DFT results

[r2SCAN] InP, beryllium–vacancy defect pair (Be_{In}–V_{P}), charge 0, Cs symmetry, local vibrational mode: the 4th highest of 9 (remark: may lie within the host's longitudinal optical band): angle of the motion from a ⟨111⟩ direction (for the defect's Be) = 1 degrees